First-principles data

| compound | space group | system | method | remark | result |
|---|---|---|---|---|---|
| SnPtS2Te2 | P3m1 | Ga substituting for Sn, 11.1% Ga | rVV10 | doubtful: it relaxed to a cell whose proportions differ from the given one's by over 8% | N(E) within ~0.4 eV of EF 0.380 states/eV per atom |
| Ti3Ag3S8 | #166 | tin substitutional on titanium, substitution level 1/6 | DFT-r2SCAN | - | N(E) within ~0.4 eV of EF 0.290 states/eV per atom |
| Pt2CuZn | #166 | (11-20) surface plane, film thickness 8.3 Å | DFT-r2SCAN | - | mean nearest-neighbour (NN) spacing 2.561 Å; slab thickness between the outermost nuclei 7.194 Å; minimum interatomic distance 2.501 Å |
| L12 Pt3Sn | Pm-3m | In substituting for Pt, 1 in 24 | DFT-PBEsol | - | substitutional energy 0.87 eV |